First-principles data

According to MACE-MPA-0+D3(BJ) (machine-learned potential), RbCs₂OCl (space group #127) has a K0 of 19 GPa.